DFT results

## the first transition state in the aqueous cleavage of the Al-O bond of [Al(OH)3-OSi(OH)3]⁻ (a cluster model of a silicate of Al) by HCl, 3 further explicit waters, etchant at 1 mol/L, its parts already together, a path on which the metal first binds the new group; at this point: Al-Cl forms and H transfer
ωB97M-V/SMD//B3LYP-D4 results
Al-O Wiberg bond order (bond to the leaving group): 0.38
IAO charge on the central Al atom: 1.38 e
IAO charge q(O) of the leaving atom: -0.97 e
Al-Cl WBO (bond being formed): 0.42

## aqueous species Al(OH)2(H2O)–OSi(OH)3, pre-attack state, target bond denoted by the dash
ωB97M-V/SMD//B3LYP-D4 results
Al-O Wiberg bond order (bond to the leaving group): 0.56
IAO charge on the central Al atom: 1.58 e
IAO charge q(O) of the leaving atom: -1.08 e
highest occupied MO energy: -10.998 eV
LUMO energy level (E_LUMO, potentially a diffuse state): 0.437 eV

## second transition state (TS2) in the mechanism by which HF cleaves the Al–O bond of AlF2(H2O)-OAl(OH)2(H2O) (a cluster representing Al2O3) in water, 3 further explicit waters, etchant at 1 mol/L, a path on which the metal first binds the new group; at this point: Al-O breaks
ωB97M-V/SMD//B3LYP-D4 results
Al-O Wiberg bond order (bond to the leaving group): 0.11
IAO charge on the central Al atom: 1.57 e
IAO charge q(O) of the leaving atom: -0.92 e

## first transition state in the aqueous cleavage of the Al-O bond of [Al(OH)3-OSi(OH)3]⁻ (a cluster model of a silicate of Al) by H2O2 (keeping its O-O bond), 3 further explicit waters, etchant at 1 mol/L, a path on which the metal first binds the new group; at this point: Al-O forms and 3 H transfers
ωB97M-V/SMD//B3LYP-D4 results
Al-O Wiberg bond order (bond to the leaving group): 0.47
IAO charge on the central Al atom: 1.41 e
IAO charge q(O) of the leaving atom: -1.07 e
Al-O WBO (bond being formed): 0.35

## the third intermediate in the aqueous cleavage of the Al-O bond of Al(OH)2(H2O)-OSi(OH)3 (a cluster model of a silicate of Al) by HF2⁻ with NH4⁺, 3 further explicit waters, etchant at 1 mol/L, its parts already together, a path on which the metal first binds the new group; at this point: with the bond whole and a new group other than water on the metal
ωB97M-V/SMD//B3LYP-D4 results
Al-O Wiberg bond order (bond to the leaving group): 0.27
IAO charge on the central Al atom: 1.53 e
IAO charge q(O) of the leaving atom: -0.86 e

## the second transition state in the aqueous cleavage of the Al-O bond of Al(OH)2(H2O)-OAl(OH)2(H2O) (a cluster model of Al2O3) by HO2⁻ (keeping its O-O bond), 3 further explicit waters, etchant at 1 mol/L, a path on which the metal first binds the new group; at this point: 2 H transfers
ωB97M-V/SMD//B3LYP-D4 results
Al-O Wiberg bond order (bond to the leaving group): 0.62
IAO charge on the central Al atom: 1.51 e
IAO charge q(O) of the leaving atom: -1.11 e

## the first intermediate in the aqueous cleavage of the Al-O bond of Al(OH)2(H2O)-OSi(OH)3 (a cluster model of a silicate of Al) by acetic acid, 3 further explicit waters, etchant at 1 mol/L, a path on which the metal first binds the new group; at this point: with the bond whole and a new group other than water on the metal
ωB97M-V/SMD//B3LYP-D4 results
Al-O Wiberg bond order (bond to the leaving group): 0.56
IAO charge on the central Al atom: 1.49 e
IAO charge q(O) of the leaving atom: -1.07 e

## the third transition state in the aqueous cleavage of the Al-O bond of [Al(OH)3-OSi(OH)3]⁻ (a cluster model of a silicate of Al) by HF with H3O⁺, 3 further explicit waters, etchant at 1 mol/L, its parts already together, a path on which the metal first binds the new group; at this point: Al-O breaks
ωB97M-V/SMD//B3LYP-D4 results
Al-O Wiberg bond order (bond to the leaving group): 0.16
IAO charge on the central Al atom: 1.56 e
IAO charge q(O) of the leaving atom: -0.87 e

## TS1 (AlF2(H2O)-OAl(OH)2(H2O) + HF, Al–O cleavage, Al2O3 cluster model, aq.), 3 further explicit waters, etchant at 1 mol/L, a path on which the metal first binds the new group; at this point: Al-F forms and H transfer
ωB97M-V/SMD//B3LYP-D4 results
Al-O Wiberg bond order (bond to the leaving group): 0.38
IAO charge on the central Al atom: 1.57 e
IAO charge q(O) of the leaving atom: -0.89 e
Al-F WBO (bond being formed): 0.10

## intermediate state in Al-O bond cleavage by H3PO4(aq) in Al2O3 modeled as the cluster AlF2(H2O)-OAl(OH)2(H2O), 3 further explicit waters, etchant at 1 mol/L, a path on which the metal first binds the new group; at this point: with the bond whole and a new group other than water on the metal
ωB97M-V/SMD//B3LYP-D4 results
Al-O Wiberg bond order (bond to the leaving group): 0.37
IAO charge on the central Al atom: 1.57 e
IAO charge q(O) of the leaving atom: -0.88 e